{"compound": "rhombohedral vanadium palladium carbide (V2Pd2C)", "space_group": "R-3m, No. 166", "system": "neutral point defect Vac_Pd, 35-atom simulation cell", "method": "DFT-HSE06", "mean density of states in a window of roughly ±0.4 eV centred on E_F [states/eV per atom]": 0.644}
{"compound": "monoclinic intermetallic CaCu4In8", "space_group": "C2/m, No. 12", "system": "neutral point defect Ca_In (10-fold site), 26-atom simulation cell", "method": "DFT-HSE06", "mean density of states in a window of roughly ±0.4 eV centred on E_F [states/eV per atom]": 0.271}
{"compound": "trigonal barium lanthanum aluminum germanide (BaLaAl2Ge2)", "space_group": "P-3m1, No. 164", "system": "point defect Ni_Al, substitution level 1/8", "method": "vdW-DF-cx", "mean density of states in a window of roughly ±0.4 eV centred on E_F [states/eV per atom]": 0.479}
{"compound": "hafnium tantalum selenide (Hf2TaSe6)", "system": "2D sheet", "method": "DFT-PBEsol", "remark": "doubtful", "mean density of states in a window of roughly ±0.4 eV centred on E_F [states/eV per atom]": 0.370}